Crystal & Symmetry & Method & Remark & Formation energy referenced to the P213 phases of PtAl and CoAl [meV/atom] \\
\hline
CoPtAl2 & P21 & PBEsol+SOC & doubtful: it includes the strain energy of another functional's geometry & 22.70 \\